[r2SCAN+rVV10] rhombohedral GeAs2Te4 (R3m, rhombohedral), R3m-type order, 20% pairs of dissimilar atoms: volumetric mass density = 6.204 g cm⁻³, avg. NN distance rNN = 2.840 Å; vs experiment: GeAs2Te4 (trigonal, R-3m): density 6.26 g/cm³ (X-ray density)
[r²SCAN] orthorhombic Cu3InSb2 (Cmcm, orthorhombic): volumetric mass density = 8.019 g cm⁻³, avg. NN distance rNN = 2.613 Å, unit-cell parameter a = 12.47 Å, lattice constant b = 7.229 Å, unit cell dimension c = 5.043 Å, mean distance between the copper site and the 8 closest atoms = 2.668 Å